Q: What does r²SCAN shifted to the HSE06 gap give for Li2MgGeSe4 (space group Pmn21)?
A: The long-wavelength refractive index is 2.22, the electronic dielectric constant is 4.92, the index of refraction n for 589 nm light is 2.34, the zero-frequency electronic birefringence Δn(0) is 0.017, the double refraction for 589 nm light is 0.016 and the constringence is 12.